Relaxed structures from a DFT study of interstitial O at the Si core of the basal 30° Shockley partial in SiC (P63mc)

They can include metastable forms and reference structures, such as a clean host or a free molecule. Learned potentials proposed many of the starting structures, and made any amorphous part.

The defect in the perfect supercell (C448OSi448, charge -2), relaxed in r2SCAN:
897
Lattice="18.6574 -20.1532 -1.5388 18.6574 20.1532 1.5388 0 0 12.3107" pbc="T T T"
Si 17.744 -17.616 0.003
C 17.76 -15.717 0.014
Si 15.993 -15.113 0.003
Si 21.317 -15.13 -0.01
C 15.986 -13.22 0.001
C 21.324 -13.224 0.002
Si 14.214 -12.596 0
Si 19.547 -12.6 -0.002
Si 24.876 -12.595 0.001
C 14.212 -10.7 0
C 19.546 -10.698 0
C 24.878 -10.698 0.001
Si 10.66 -10.08 0
Si 15.992 -10.079 0
Si 21.323 -10.08 0
Si 26.653 -10.079 0
C 10.661 -8.192 0
C 15.991 -8.188 0
C 21.323 -8.188 0
C 26.654 -8.189 0
Si 7.11 -7.565 0
Si 12.438 -7.559 0
Si 17.769 -7.56 0
Si 23.099 -7.559 0
Si 28.431 -7.559 0
C 7.117 -5.679 0
C 12.439 -5.665 0
C 17.769 -5.663 0
C 23.1 -5.663 0
C 28.43 -5.665 0
Si 5.338 -5.054 0
Si 10.661 -5.041 0
Si 15.992 -5.041 0
Si 21.323 -5.041 0
Si 26.654 -5.041 0
Si 31.987 -5.039 0
C 5.351 -3.187 0
C 10.665 -3.154 0
C 15.993 -3.152 0
C 21.323 -3.152 0
C 26.652 -3.152 0
C 31.983 -3.153 0
Si 3.574 -2.542 0
Si 8.884 -2.521 0
Si 14.215 -2.522 0
Si 19.546 -2.522 0
Si 24.877 -2.522 0
Si 30.21 -2.521 0
C 3.66 -0.709 0
C 8.892 -0.627 0
C 14.218 -0.627 0
C 19.546 -0.627 0
C 24.875 -0.627 0
C 30.204 -0.627 0
C 35.546 -0.62 0
Si 5.349 -0.017 0
Si 10.662 -0.004 0
Si 15.992 -0.004 0
Si 21.323 -0.004 0
Si 26.653 -0.003 0
Si 31.988 -0.003 0
C 18.654 -18.264 1.538
C 15.096 -15.738 1.541
Si 18.654 -15.108 1.543
C 13.323 -13.227 1.539
C 18.655 -13.215 1.542
C 23.992 -13.22 1.542
Si 16.88 -12.595 1.539
Si 22.21 -12.598 1.537
C 11.548 -10.703 1.539
C 16.878 -10.697 1.539
C 22.212 -10.698 1.539
Si 13.326 -10.079 1.539
Si 18.658 -10.08 1.538
Si 23.988 -10.079 1.54
C 7.997 -8.196 1.54
C 13.326 -8.19 1.539
C 18.657 -8.188 1.539
C 23.988 -8.188 1.539
C 29.319 -8.191 1.539
Si 9.772 -7.56 1.539
Si 15.103 -7.559 1.539
Si 20.434 -7.559 1.539
Si 25.765 -7.559 1.539
C 9.776 -5.667 1.54
C 15.104 -5.664 1.539
C 20.434 -5.663 1.539
C 25.765 -5.664 1.539
C 31.095 -5.666 1.539
Si 7.996 -5.042 1.538
Si 13.326 -5.041 1.539
Si 18.657 -5.041 1.539
Si 23.988 -5.041 1.539
Si 29.32 -5.04 1.539
C 8.002 -3.156 1.54
C 13.329 -3.153 1.539
C 18.658 -3.152 1.539
C 23.988 -3.152 1.539
C 29.317 -3.153 1.539
Si 6.219 -2.523 1.537
Si 11.55 -2.522 1.539
Si 16.881 -2.522 1.539
Si 22.211 -2.522 1.539
Si 27.543 -2.521 1.539
Si 32.878 -2.518 1.539
C 6.241 -0.629 1.546
C 11.554 -0.627 1.539
C 16.882 -0.627 1.539
C 22.21 -0.627 1.539
C 27.539 -0.627 1.539
C 32.868 -0.626 1.54
Si 2.617 0.039 1.454
Si 8 -0.004 1.543
Si 13.327 -0.004 1.539
Si 18.658 -0.004 1.539
Si 23.988 -0.003 1.539
Si 29.319 -0.003 1.539
Si 34.663 -0.004 1.53
C 8.005 1.887 1.54
C 13.33 1.885 1.539
C 18.658 1.884 1.539
C 23.986 1.885 1.539
C 29.314 1.886 1.539
Si 9.773 2.516 1.539
Si 15.104 2.516 1.539
Si 20.434 2.516 1.539
Si 25.764 2.516 1.539
Si 31.095 2.515 1.539
C 4.459 4.436 1.538
C 9.778 4.412 1.54
C 15.105 4.41 1.539
C 20.434 4.409 1.539
C 25.763 4.41 1.539
C 31.093 4.412 1.539
Si 7.996 5.034 1.539
Si 13.327 5.034 1.539
Si 18.658 5.034 1.539
Si 23.988 5.034 1.539
Si 29.32 5.034 1.539
C 7.998 6.927 1.54
C 13.328 6.923 1.539
C 18.657 6.92 1.539
C 23.987 6.921 1.539
C 29.317 6.924 1.539
Si 11.549 7.554 1.539
Si 16.88 7.553 1.539
Si 22.211 7.553 1.539
Si 27.542 7.554 1.539
C 11.55 9.449 1.539
C 16.88 9.445 1.539
C 22.211 9.445 1.539
C 27.541 9.448 1.539
Si 13.326 10.073 1.539
Si 18.657 10.072 1.539
Si 23.988 10.072 1.539
C 13.326 11.961 1.539
C 18.657 11.954 1.539
C 23.989 11.956 1.539
Si 15.105 12.594 1.539
Si 20.434 12.592 1.539
C 15.103 14.485 1.539
C 20.434 14.477 1.539
Si 18.656 15.111 1.539
C 18.654 16.982 1.539
Si 16.891 17.651 1.539
Si 20.444 -17.616 1.558
C 20.425 -15.716 1.55
C 0.834 -0.71 1.628
C 34.625 1.889 1.552
C 2.727 1.98 1.64
Si 4.457 2.538 1.558
Si 17.771 -17.639 3.073
C 17.763 -15.737 3.08
Si 15.991 -15.119 3.078
Si 21.318 -15.113 3.078
C 15.99 -13.225 3.078
C 21.325 -13.219 3.08
Si 14.215 -12.598 3.078
Si 19.547 -12.595 3.078
Si 24.876 -12.596 3.079
C 14.214 -10.701 3.078
C 19.546 -10.696 3.079
C 24.878 -10.699 3.079
Si 10.661 -10.08 3.078
Si 15.992 -10.079 3.078
Si 21.324 -10.078 3.078
Si 26.654 -10.079 3.078
C 10.661 -8.191 3.078
C 15.991 -8.188 3.078
C 21.323 -8.187 3.078
C 26.654 -8.189 3.078
Si 7.106 -7.559 3.078
Si 12.438 -7.559 3.078
Si 17.769 -7.559 3.078
Si 23.1 -7.559 3.078
Si 28.431 -7.559 3.078
C 7.108 -5.667 3.078
C 12.439 -5.665 3.078
C 17.769 -5.663 3.078
C 23.1 -5.663 3.078
C 28.43 -5.665 3.078
Si 5.327 -5.036 3.076
Si 10.661 -5.041 3.078
Si 15.992 -5.041 3.078
Si 21.323 -5.041 3.078
Si 26.654 -5.041 3.077
Si 31.986 -5.04 3.077
C 5.33 -3.154 3.076
C 10.665 -3.153 3.079
C 15.993 -3.152 3.078
C 21.323 -3.152 3.078
C 26.652 -3.152 3.077
C 31.982 -3.153 3.077
Si 3.546 -2.501 3.069
Si 8.884 -2.521 3.078
Si 14.215 -2.522 3.078
Si 19.546 -2.522 3.078
Si 24.877 -2.522 3.078
Si 30.209 -2.521 3.077
C 3.548 -0.619 3.066
C 8.894 -0.627 3.081
C 14.218 -0.627 3.078
C 19.546 -0.627 3.078
C 24.874 -0.627 3.077
C 30.202 -0.627 3.078
C 35.518 -0.63 3.09
Si 5.315 -0.004 3.071
Si 10.663 -0.003 3.079
Si 15.993 -0.004 3.078
Si 21.323 -0.004 3.078
Si 26.653 -0.003 3.077
Si 31.984 -0.003 3.077
C 5.355 1.89 3.087
C 10.668 1.886 3.078
C 15.994 1.885 3.078
C 21.322 1.885 3.078
C 26.65 1.885 3.078
C 31.972 1.886 3.082
Si 7.114 2.514 3.083
Si 12.439 2.516 3.078
Si 17.769 2.516 3.078
Si 23.099 2.516 3.078
Si 28.429 2.516 3.078
Si 33.752 2.515 3.081
C 7.114 4.414 3.08
C 12.441 4.411 3.078
C 17.77 4.409 3.078
C 23.099 4.41 3.078
C 28.427 4.411 3.078
Si 5.332 5.04 3.076
Si 10.662 5.034 3.078
Si 15.992 5.034 3.078
Si 21.323 5.034 3.078
Si 26.653 5.034 3.078
Si 31.984 5.035 3.079
C 10.663 6.924 3.078
C 15.992 6.921 3.078
C 21.322 6.92 3.078
C 26.652 6.922 3.078
Si 8.884 7.555 3.078
Si 14.215 7.554 3.078
Si 19.546 7.553 3.078
Si 24.876 7.554 3.078
Si 30.207 7.555 3.078
C 14.215 9.447 3.078
C 19.546 9.444 3.078
C 24.876 9.446 3.078
C 8.886 9.451 3.078
Si 10.661 10.074 3.078
Si 15.992 10.072 3.078
Si 21.322 10.072 3.078
Si 26.653 10.072 3.079
C 15.991 11.957 3.078
C 21.323 11.955 3.078
Si 12.439 12.594 3.078
Si 17.769 12.59 3.078
Si 23.099 12.591 3.078
C 17.766 14.476 3.079
C 23.102 14.478 3.078
Si 15.995 15.115 3.077
Si 21.322 15.111 3.078
C 15.992 16.998 3.077
C 21.323 16.983 3.079
Si 19.534 17.611 3.096
C 18.652 -18.264 4.617
Si 20.436 -17.641 4.617
C 15.097 -15.739 4.617
C 20.433 -15.736 4.617
Si 18.656 -15.12 4.617
C 13.324 -13.228 4.617
C 18.657 -13.224 4.617
C 23.99 -13.225 4.617
Si 16.881 -12.598 4.617
Si 22.212 -12.594 4.617
C 11.549 -10.703 4.617
C 16.88 -10.7 4.617
C 22.213 -10.696 4.617
Si 13.326 -10.08 4.617
Si 18.658 -10.078 4.617
Si 23.989 -10.077 4.617
C 7.996 -8.192 4.617
C 13.326 -8.19 4.617
C 18.657 -8.187 4.617
C 23.989 -8.187 4.617
C 29.318 -8.191 4.617
Si 9.771 -7.559 4.617
Si 15.103 -7.559 4.617
Si 20.434 -7.559 4.617
Si 25.765 -7.559 4.617
C 9.773 -5.665 4.617
C 15.104 -5.664 4.617
C 20.434 -5.663 4.617
C 25.765 -5.663 4.617
C 31.094 -5.666 4.616
Si 7.993 -5.039 4.616
Si 13.326 -5.041 4.617
Si 18.657 -5.041 4.617
Si 23.988 -5.041 4.617
Si 29.319 -5.041 4.616
C 7.997 -3.153 4.617
C 13.329 -3.153 4.617
C 18.658 -3.152 4.617
C 23.988 -3.152 4.616
C 29.316 -3.153 4.616
Si 6.213 -2.517 4.614
Si 11.55 -2.521 4.617
Si 16.881 -2.522 4.617
Si 22.211 -2.522 4.616
Si 27.542 -2.521 4.616
Si 32.872 -2.521 4.617
C 0.883 -0.63 4.629
C 6.222 -0.625 4.616
C 11.556 -0.627 4.617
C 16.882 -0.627 4.617
C 22.21 -0.627 4.616
C 27.537 -0.627 4.616
C 32.861 -0.627 4.62
Si 2.666 -0.004 4.601
Si 7.994 -0.004 4.617
Si 13.328 -0.004 4.617
Si 18.658 -0.004 4.617
Si 23.987 -0.004 4.616
Si 29.316 -0.003 4.616
Si 34.643 -0.003 4.618
C 2.663 1.89 4.631
C 8.008 1.886 4.62
C 13.331 1.885 4.616
C 18.658 1.885 4.617
C 23.986 1.885 4.616
C 29.311 1.886 4.618
C 34.641 1.888 4.619
Si 4.44 2.514 4.615
Si 9.776 2.515 4.618
Si 15.105 2.516 4.616
Si 20.434 2.516 4.617
Si 25.764 2.516 4.616
Si 31.091 2.516 4.618
C 4.442 4.417 4.615
C 9.777 4.412 4.617
C 15.106 4.41 4.617
C 20.434 4.409 4.617
C 25.763 4.41 4.617
C 31.09 4.413 4.617
Si 7.996 5.034 4.617
Si 13.327 5.034 4.617
Si 18.658 5.034 4.617
Si 23.988 5.034 4.617
Si 29.318 5.035 4.617
C 7.999 6.927 4.617
C 13.328 6.922 4.617
C 18.657 6.92 4.617
C 23.987 6.921 4.617
C 29.316 6.924 4.617
Si 11.55 7.554 4.617
Si 16.88 7.553 4.617
Si 22.211 7.554 4.617
Si 27.541 7.554 4.617
C 11.55 9.449 4.617
C 16.88 9.445 4.617
C 22.211 9.445 4.617
C 27.541 9.448 4.617
Si 13.326 10.073 4.617
Si 18.657 10.071 4.617
Si 23.987 10.073 4.617
C 13.326 11.96 4.617
C 18.656 11.954 4.617
C 23.988 11.958 4.617
Si 15.104 12.593 4.616
Si 20.434 12.591 4.617
C 15.102 14.485 4.616
C 20.433 14.477 4.618
Si 18.652 15.099 4.624
C 18.645 16.965 4.632
Si 16.881 17.63 4.619
Si 18.648 20.136 4.63
Si 17.771 -17.639 6.16
C 17.763 -15.737 6.153
Si 15.991 -15.119 6.155
Si 21.318 -15.113 6.155
C 15.99 -13.225 6.155
C 21.325 -13.219 6.153
Si 14.215 -12.598 6.155
Si 19.547 -12.595 6.155
Si 24.876 -12.596 6.154
C 14.214 -10.701 6.155
C 19.546 -10.696 6.154
C 24.878 -10.699 6.154
Si 10.661 -10.079 6.155
Si 15.992 -10.079 6.155
Si 21.324 -10.078 6.155
Si 26.654 -10.079 6.155
C 10.661 -8.191 6.155
C 15.991 -8.188 6.155
C 21.323 -8.187 6.155
C 26.654 -8.189 6.155
Si 7.106 -7.558 6.155
Si 12.437 -7.559 6.155
Si 17.769 -7.559 6.156
Si 23.1 -7.559 6.155
Si 28.431 -7.559 6.155
C 7.107 -5.666 6.155
C 12.439 -5.665 6.155
C 17.769 -5.663 6.155
C 23.1 -5.663 6.155
C 28.43 -5.665 6.155
Si 5.327 -5.036 6.155
Si 10.66 -5.04 6.155
Si 15.992 -5.041 6.155
Si 21.323 -5.041 6.155
Si 26.654 -5.041 6.155
Si 31.984 -5.041 6.155
C 5.33 -3.153 6.155
C 10.663 -3.153 6.155
C 15.993 -3.152 6.155
C 21.323 -3.152 6.155
C 26.652 -3.152 6.156
C 31.979 -3.154 6.155
Si 3.547 -2.514 6.155
Si 8.881 -2.52 6.155
Si 14.216 -2.522 6.155
Si 19.546 -2.522 6.155
Si 24.877 -2.522 6.155
Si 30.206 -2.521 6.156
C 3.551 -0.624 6.155
C 8.89 -0.627 6.155
C 14.219 -0.627 6.155
C 19.546 -0.627 6.155
C 24.874 -0.627 6.155
C 30.198 -0.627 6.155
C 35.53 -0.627 6.155
Si 0.003 -0.004 6.155
Si 5.326 -0.004 6.155
Si 10.662 -0.004 6.155
Si 15.993 -0.004 6.155
Si 21.323 -0.004 6.155
Si 26.652 -0.003 6.155
Si 31.978 -0.003 6.155
C 5.335 1.888 6.155
C 10.67 1.885 6.155
C 15.995 1.885 6.155
C 21.322 1.884 6.155
C 26.649 1.885 6.155
C 31.976 1.887 6.155
Si 7.108 2.514 6.155
Si 12.441 2.516 6.155
Si 17.77 2.516 6.155
Si 23.099 2.516 6.155
Si 28.427 2.516 6.155
Si 33.76 2.516 6.155
C 7.11 4.413 6.155
C 12.442 4.411 6.155
C 17.77 4.409 6.155
C 23.099 4.41 6.155
C 28.426 4.411 6.155
Si 5.327 5.033 6.155
Si 10.662 5.034 6.155
Si 15.993 5.034 6.155
Si 21.323 5.034 6.155
Si 26.653 5.035 6.155
Si 31.983 5.034 6.155
C 10.664 6.924 6.155
C 15.992 6.921 6.155
C 21.323 6.92 6.155
C 26.651 6.923 6.156
Si 8.884 7.555 6.155
Si 14.215 7.554 6.155
Si 19.546 7.553 6.155
Si 24.876 7.555 6.155
Si 30.207 7.555 6.156
C 14.214 9.447 6.155
C 19.546 9.444 6.155
C 24.876 9.447 6.156
C 8.886 9.451 6.155
Si 10.661 10.073 6.155
Si 15.991 10.071 6.155
Si 21.323 10.073 6.156
Si 26.652 10.074 6.156
C 15.989 11.955 6.156
C 21.323 11.956 6.156
Si 12.438 12.594 6.155
Si 17.767 12.587 6.158
Si 23.098 12.595 6.155
C 17.762 14.472 6.161
C 23.099 14.486 6.155
Si 15.991 15.11 6.157
Si 21.319 15.117 6.154
C 15.986 16.995 6.158
C 21.321 16.999 6.154
Si 19.541 17.63 6.155
C 18.654 -18.264 7.696
Si 20.444 -17.616 7.675
C 15.096 -15.738 7.692
C 20.425 -15.716 7.683
Si 18.654 -15.108 7.69
C 13.323 -13.227 7.694
C 18.655 -13.215 7.691
C 23.992 -13.22 7.691
Si 16.88 -12.595 7.695
Si 22.21 -12.598 7.696
C 11.548 -10.703 7.694
C 16.879 -10.697 7.694
C 22.212 -10.698 7.694
Si 13.326 -10.079 7.694
Si 18.658 -10.08 7.695
Si 23.988 -10.079 7.694
C 7.996 -8.192 7.694
C 13.326 -8.19 7.694
C 18.657 -8.188 7.694
C 23.988 -8.188 7.694
C 29.318 -8.191 7.694
Si 9.771 -7.559 7.694
Si 15.103 -7.559 7.694
Si 20.434 -7.559 7.694
Si 25.765 -7.559 7.694
C 9.773 -5.665 7.694
C 15.104 -5.664 7.694
C 20.434 -5.663 7.694
C 25.765 -5.664 7.694
C 31.094 -5.666 7.695
Si 7.993 -5.039 7.695
Si 13.326 -5.041 7.694
Si 18.657 -5.041 7.694
Si 23.988 -5.041 7.694
Si 29.319 -5.041 7.695
C 7.997 -3.153 7.694
C 13.329 -3.153 7.694
C 18.658 -3.152 7.694
C 23.988 -3.152 7.694
C 29.316 -3.153 7.695
Si 6.213 -2.517 7.696
Si 11.55 -2.521 7.694
Si 16.881 -2.522 7.694
Si 22.211 -2.522 7.694
Si 27.542 -2.521 7.695
Si 32.872 -2.521 7.694
C 0.883 -0.63 7.682
C 6.222 -0.625 7.695
C 11.556 -0.627 7.693
C 16.882 -0.627 7.694
C 22.21 -0.627 7.694
C 27.537 -0.627 7.694
C 32.861 -0.627 7.691
Si 2.666 -0.004 7.709
Si 7.994 -0.004 7.694
Si 13.328 -0.004 7.694
Si 18.658 -0.004 7.694
Si 23.987 -0.004 7.694
Si 29.316 -0.003 7.695
Si 34.643 -0.003 7.693
C 2.663 1.89 7.679
C 8.008 1.886 7.691
C 13.331 1.885 7.694
C 18.658 1.885 7.694
C 23.986 1.885 7.694
C 29.311 1.886 7.693
C 34.641 1.888 7.692
Si 4.44 2.513 7.696
Si 9.776 2.515 7.692
Si 15.105 2.516 7.694
Si 20.434 2.516 7.694
Si 25.764 2.516 7.694
Si 31.091 2.516 7.693
C 4.442 4.417 7.696
C 9.777 4.412 7.693
C 15.106 4.41 7.694
C 20.434 4.409 7.694
C 25.763 4.41 7.694
C 31.09 4.413 7.694
Si 7.996 5.034 7.694
Si 13.327 5.034 7.694
Si 18.658 5.034 7.694
Si 23.988 5.034 7.694
Si 29.318 5.035 7.694
C 7.999 6.927 7.693
C 13.328 6.922 7.694
C 18.657 6.92 7.694
C 23.987 6.921 7.694
C 29.316 6.924 7.694
Si 11.55 7.554 7.694
Si 16.88 7.553 7.694
Si 22.211 7.554 7.694
Si 27.541 7.555 7.694
C 11.55 9.449 7.694
C 16.88 9.445 7.694
C 22.211 9.445 7.694
C 27.541 9.449 7.694
Si 13.326 10.073 7.694
Si 18.658 10.07 7.694
Si 23.987 10.074 7.694
C 13.325 11.96 7.694
C 18.658 11.952 7.694
C 23.988 11.96 7.694
Si 15.103 12.591 7.694
Si 20.434 12.594 7.694
C 15.099 14.483 7.694
C 20.433 14.484 7.694
Si 18.654 15.109 7.694
C 18.652 16.993 7.694
Si 16.879 17.632 7.694
Si 17.744 -17.615 9.23
C 17.76 -15.717 9.22
Si 15.993 -15.113 9.23
Si 21.317 -15.13 9.243
C 15.986 -13.22 9.233
C 21.324 -13.224 9.231
Si 14.214 -12.596 9.233
Si 19.547 -12.6 9.235
Si 24.876 -12.595 9.232
C 14.212 -10.7 9.233
C 19.546 -10.698 9.233
C 24.878 -10.698 9.232
Si 10.661 -10.08 9.233
Si 15.992 -10.079 9.233
Si 21.323 -10.08 9.233
Si 26.653 -10.079 9.233
C 10.661 -8.192 9.232
C 15.991 -8.188 9.233
C 21.323 -8.188 9.233
C 26.654 -8.189 9.233
Si 7.106 -7.559 9.233
Si 12.438 -7.559 9.233
Si 17.769 -7.56 9.233
Si 23.099 -7.559 9.233
Si 28.431 -7.559 9.233
C 7.108 -5.667 9.233
C 12.439 -5.665 9.233
C 17.769 -5.663 9.233
C 23.1 -5.663 9.233
C 28.43 -5.665 9.233
Si 5.327 -5.037 9.235
Si 10.661 -5.041 9.233
Si 15.992 -5.041 9.233
Si 21.323 -5.041 9.233
Si 26.654 -5.041 9.233
Si 31.986 -5.04 9.233
C 5.33 -3.154 9.234
C 10.665 -3.153 9.232
C 15.993 -3.152 9.233
C 21.323 -3.152 9.233
C 26.652 -3.152 9.233
C 31.982 -3.153 9.234
Si 3.546 -2.501 9.241
Si 8.884 -2.521 9.233
Si 14.215 -2.522 9.233
Si 19.546 -2.522 9.233
Si 24.877 -2.522 9.233
Si 30.209 -2.521 9.234
C 3.548 -0.619 9.245
C 8.895 -0.627 9.23
C 14.218 -0.627 9.233
C 19.546 -0.627 9.233
C 24.874 -0.627 9.233
C 30.202 -0.627 9.233
C 35.518 -0.63 9.221
Si 5.315 -0.004 9.24
Si 10.663 -0.003 9.231
Si 15.992 -0.004 9.233
Si 21.323 -0.004 9.233
Si 26.653 -0.003 9.233
Si 31.984 -0.003 9.234
C 5.355 1.89 9.223
C 10.668 1.886 9.233
C 15.994 1.885 9.233
C 21.322 1.884 9.233
C 26.65 1.885 9.233
C 31.972 1.886 9.229
Si 7.114 2.514 9.228
Si 12.439 2.516 9.233
Si 17.769 2.516 9.233
Si 23.099 2.516 9.233
Si 28.429 2.516 9.233
Si 33.752 2.515 9.23
C 7.114 4.414 9.231
C 12.441 4.411 9.233
C 17.77 4.409 9.233
C 23.099 4.41 9.233
C 28.427 4.411 9.233
Si 5.332 5.04 9.234
Si 10.662 5.034 9.233
Si 15.992 5.034 9.233
Si 21.323 5.034 9.233
Si 26.653 5.035 9.233
Si 31.984 5.035 9.232
C 10.663 6.924 9.233
C 15.992 6.921 9.233
C 21.323 6.92 9.233
C 26.652 6.923 9.233
Si 8.884 7.554 9.233
Si 14.215 7.554 9.233
Si 19.546 7.553 9.233
Si 24.876 7.554 9.233
Si 30.207 7.555 9.233
C 14.214 9.447 9.233
C 19.546 9.444 9.233
C 24.876 9.447 9.233
C 8.885 9.451 9.233
Si 10.661 10.073 9.233
Si 15.991 10.071 9.233
Si 21.323 10.073 9.233
Si 26.652 10.074 9.233
C 15.989 11.955 9.233
C 21.323 11.956 9.232
Si 12.438 12.594 9.233
Si 17.767 12.587 9.231
Si 23.098 12.595 9.233
C 17.762 14.472 9.228
C 23.099 14.486 9.233
Si 15.991 15.11 9.232
Si 21.32 15.117 9.235
C 15.986 16.995 9.231
C 21.321 16.999 9.234
Si 19.541 17.63 9.234
C 0.834 -0.71 10.683
C 2.727 1.98 10.671
C 18.535 -18.175 10.772
Si 20.435 -17.726 10.772
C 15.102 -15.737 10.772
C 20.434 -15.742 10.772
Si 18.668 -15.13 10.772
C 13.324 -13.227 10.772
C 18.654 -13.224 10.772
C 23.993 -13.215 10.772
Si 16.882 -12.598 10.772
Si 22.209 -12.6 10.772
C 11.548 -10.703 10.772
C 16.879 -10.699 10.772
C 22.212 -10.698 10.772
Si 13.326 -10.079 10.772
Si 18.658 -10.08 10.772
Si 23.988 -10.08 10.772
C 7.997 -8.196 10.77
C 13.326 -8.189 10.772
C 18.657 -8.188 10.772
C 23.988 -8.188 10.772
C 29.319 -8.191 10.772
Si 9.772 -7.56 10.772
Si 15.103 -7.559 10.772
Si 20.434 -7.56 10.772
Si 25.765 -7.559 10.772
C 9.776 -5.667 10.771
C 15.104 -5.664 10.772
C 20.434 -5.663 10.772
C 25.765 -5.664 10.772
C 31.095 -5.666 10.772
Si 7.996 -5.042 10.772
Si 13.326 -5.041 10.772
Si 18.657 -5.042 10.772
Si 23.988 -5.041 10.772
Si 29.32 -5.04 10.772
C 8.002 -3.156 10.771
C 13.329 -3.153 10.772
C 18.658 -3.152 10.772
C 23.987 -3.152 10.772
C 29.317 -3.153 10.772
Si 6.219 -2.523 10.774
Si 11.55 -2.522 10.772
Si 16.881 -2.522 10.772
Si 22.211 -2.522 10.772
Si 27.543 -2.521 10.772
Si 32.878 -2.518 10.772
C 6.241 -0.629 10.765
C 11.554 -0.627 10.771
C 16.882 -0.627 10.772
C 22.21 -0.627 10.772
C 27.539 -0.627 10.772
C 32.868 -0.626 10.771
Si 8 -0.004 10.768
Si 13.327 -0.004 10.772
Si 18.658 -0.004 10.772
Si 23.988 -0.004 10.772
Si 29.319 -0.003 10.772
Si 34.663 -0.004 10.781
C 8.005 1.887 10.771
C 13.33 1.885 10.772
C 18.658 1.884 10.772
C 23.986 1.885 10.772
C 29.314 1.886 10.772
C 34.625 1.889 10.759
Si 4.457 2.538 10.752
Si 9.773 2.516 10.772
Si 15.104 2.516 10.772
Si 20.434 2.516 10.772
Si 25.764 2.516 10.772
Si 31.095 2.515 10.772
C 4.459 4.436 10.773
C 9.778 4.413 10.771
C 15.105 4.41 10.772
C 20.434 4.409 10.772
C 25.763 4.41 10.772
C 31.093 4.412 10.772
Si 7.996 5.034 10.772
Si 13.327 5.034 10.772
Si 18.658 5.034 10.772
Si 23.988 5.034 10.772
Si 29.32 5.034 10.772
C 7.998 6.927 10.771
C 13.328 6.922 10.772
C 18.657 6.92 10.772
C 23.987 6.921 10.772
C 29.317 6.924 10.772
Si 11.549 7.554 10.772
Si 16.88 7.553 10.772
Si 22.211 7.554 10.772
Si 27.542 7.554 10.772
C 11.55 9.449 10.772
C 16.88 9.445 10.772
C 22.211 9.445 10.771
C 27.541 9.448 10.771
Si 13.326 10.073 10.772
Si 18.657 10.071 10.772
Si 23.988 10.073 10.771
C 13.326 11.96 10.772
C 18.656 11.954 10.771
C 23.988 11.957 10.771
Si 15.104 12.593 10.772
Si 20.434 12.591 10.771
C 15.102 14.485 10.772
C 20.433 14.477 10.77
Si 18.652 15.099 10.764
C 18.645 16.965 10.756
Si 16.881 17.63 10.77
Si 18.648 20.136 10.759
Si 2.617 0.039 10.857
Si 0.098 0.039 12.311
O 1.776 0.659 12.311
C 5.335 1.889 12.311
C 10.667 1.886 12.311
C 15.994 1.885 12.311
C 21.322 1.884 12.311
C 26.651 1.885 12.311
C 31.977 1.887 12.311
Si 7.102 2.514 12.311
Si 12.439 2.516 12.311
Si 17.769 2.516 12.311
Si 23.099 2.516 12.311
Si 28.43 2.516 12.311
Si 33.763 2.514 12.311
C 7.116 4.415 12.311
C 12.441 4.411 12.311
C 17.77 4.409 12.311
C 23.099 4.41 12.311
C 28.428 4.411 12.311
Si 5.336 5.046 12.311
Si 10.661 5.034 12.311
Si 15.992 5.034 12.311
Si 21.323 5.034 12.311
Si 26.654 5.034 12.311
Si 31.987 5.034 12.311
C 10.663 6.924 12.311
C 15.992 6.921 12.311
C 21.323 6.92 12.311
C 26.652 6.922 12.311
Si 8.883 7.555 12.311
Si 14.215 7.554 12.311
Si 19.546 7.553 12.311
Si 24.876 7.554 12.31
Si 30.207 7.554 12.311
C 14.215 9.447 12.311
C 19.546 9.444 12.311
C 24.876 9.446 12.31
C 8.885 9.451 12.311
Si 10.661 10.074 12.311
Si 15.992 10.072 12.311
Si 21.323 10.072 12.311
Si 26.653 10.072 12.31
C 15.991 11.957 12.311
C 21.323 11.955 12.31
Si 12.439 12.594 12.311
Si 17.769 12.59 12.311
Si 23.099 12.591 12.31
C 17.766 14.476 12.309
C 23.102 14.478 12.31
Si 15.995 15.115 12.311
Si 21.322 15.111 12.31
C 15.992 16.998 12.311
C 21.323 16.983 12.31
Si 19.534 17.611 12.292
